Calculated properties

compound & space group & case & theory & median mean free path (MFP) of heat-conducting phonons [nm] & median group velocity v$_g$ of the heat carriers [km/s] & median relaxation time of heat-carrying phonons [ps] \\
\hline
orthorhombic CuCoSnS$_4$ & Imma & temperature: 300 K & r2SCAN & 130 & 2.9 & 39 \\
triclinic KLi$_4$NbO$_5$ & P$\bar{1}$ & temperature: 600 K & r2SCAN & 6.0 & 3.1 & 1.8 \\
tetragonal dizirconium silicide & I4/mcm & temperature: 300 K & r2SCAN & 190 & 3.5 & 52 \\
Ag2ZrTeO6 & R-3 & at 300 K & r2SCAN & 7.6 & 2.7 & 3.4 \\
triclinic Li$_3$Ga(BO$_3$)$_2$ & P$\bar{1}$ & temperature: 300 K & r2SCAN & 42 & 3.3 & 8.6 \\
orthorhombic Ba$_2$FeS$_3$ & Pnma & temperature: 600 K & r2SCAN+rVV10 & 16 & 2.2 & 6.4 \\
GaRuSbO6 & P42nm & at 600 K & r2SCAN & 34 & 3.9 & 7.2 \\
trigonal YScIrO$_6$ & P$\bar{3}$1c & temperature: 300 K & r2SCAN & 50 & 2.8 & 15 \\
orthorhombic TaPt$_2$ & Cmcm & temperature: 600 K & r2SCAN & 4.3 & 2.0 & 1.8 \\
orthorhombic LaBS$_3$ & Pna2$_1$ & temperature: 600 K & r2SCAN & 14 & 2.5 & 4.4 \\
MgNi4O8 & R-3m & at 300 K & r2SCAN+U & 100 & 4.3 & 20 \\
NaScSi2O6 & C2/c & at 600 K & r2SCAN & 3.3 & 3.5 & 1.0 \\
LiNd2OsO6 & P21/c & at 600 K & r2SCAN & 15 & 2.6 & 4.4 \\
tetragonal Na$_2$MnGe$_2$Se$_6$ & I4/mcm & temperature: 300 K & r2SCAN+rVV10 & 19 & 1.7 & 8.8 \\
orthorhombic calcium ferrite & Cmcm & temperature: 600 K & r2SCAN+U & 7.5 & 3.8 & 1.8 \\
O$_6$SrTeV & P$\bar{3}$1c, trigonal & 300 K & r2SCAN & 20 & 3.0 & 6.3 \\